Computed values

At the r2SCAN, against HSE06's band edges level, a copper dopant on a gallium site in ZnGaAlGeN4 (P21) shows a position of the defect's donor level below E_CBM of 2.89 eV, an acceptor level above the VBM of 1.78 eV and a distance of the deepest charge transition level from the closer band edge of 1.76 eV. At the r2SCAN, initial state alone level, HgBe7Te8 (F-43m) (element: Te) shows a site-averaged Te 3d5/2 BE (initial-state approximation) of 571.52 eV and a range of initial-state Te 3d5/2 binding energies across sites of 0.15 eV. At the r2SCAN level, Ta2CuGeSi2As (P4/nmm) shows a net magnetic moment μ of 0.00 μB per atom. In the lab, Mg3N2 (Ia-3) shows a density of 2.71 g/cm³ (cubic, 298 K) and a cohesive energy of 439.58 kcal/mol (0 K). At the r2SCAN level, cubic Mg3N2 shows a ρ of 2.74 g/cm^3, a signed distance to the hull of all other phases (positive above) of -366 meV per atom and an atomisation energy per atom of 3.86 eV/atom. At the r2SCAN level, ScTiCu2As3 (R3m) shows a computed E_gap of 0.00 eV. According to HSE06, PdHf8Ti15O48 (Cm) has a computed E_gap of 3.38 eV. At the PBEsol level, Th3ZrTiN5 (Cm) shows a rigidity modulus of 103 GPa and a tensile modulus of 260 GPa. According to r2SCAN, RuZn3 (Pm-3m) has a heat of formation of -0.17 eV/atom. According to r2SCAN+rVV10, LaLuSe3 (P21/m) has a heat of formation of -2.24 eV/atom. At the r2SCAN level, MoReSi4 (P4/mmm) shows a ρ of 8.29 g/cm^3, an atomisation energy per atom of 5.61 eV/atom and an electronic DOS g(EF) of 0.324 per eV per atom. At the r2SCAN level, a (1 1 0)-oriented Co2MoAl surface (Fm-3m) shows a γ_surf of 2.65 J/m2. At the r2SCAN+rVV10 level, PbLu6Bi9Te24 (R3m) shows a heat of formation of -0.73 eV/atom. At the r2SCAN level, Cu2OCl2 (Fddd) shows a computed E_gap of 1.08 eV. At the r2SCAN+rVV10 level, HgTe2 (P3221) shows a rigidity modulus of 14 GPa and a tensile modulus of 34 GPa. According to r2SCAN, LiMgRhSi (F-43m) has a cell volume per atom of 13.6 Å3/atom. According to r2SCAN+U, YBi3O6 (P21/c) has a cell volume per atom of 18.3 Å3/atom.